Simulation summary

Crystal	Case	Functional	Remark	Result
clean C54-TiSi2(001) surface	reaction MoCl5 → MoCl4* + Cl* at a full inhibitor layer of (dimethylamino)trimethylsilane (bound by SiMe3(NMe2) → SiC3H9* + C2H6N*; 1.3 per nm²), 1.57 nm² cell	optB88-vdW//r2SCAN+rVV10	not checked against measurements; from a constrained structure, not a true saddle; the slab has a lower form	transition-state energy (relative to the separated reactants) -5.18 eV; activation barrier (from the adsorbed state) 1.28 eV; shift of the transition-state energy by the inhibitor (inhibited less uninhibited surface, each at its best site) 1.62 eV
bare buckled-dimer Si(100)-p(2×2) surface	band of the umbrella of CH3 bonded to Si (3 modes per cell) at the reacting site after the step SiMe3(NMe2) → SiMe3* + NMe2*, 1.2 nm² cell	r2SCAN+rVV10	not checked against measurements; this method's intensities are noisy on Si and Ge, and weak ones by twofold or more; the product may have lower forms	infrared intensity (per cell, field normal to the surface) 5.7 km/mol